Computed values

With rev-vdW-DF2, we obtain for the (10-10) surface of KSnAs (P63mc) (7.1 Å film) a VBM depth below vacuum of 3.16 eV.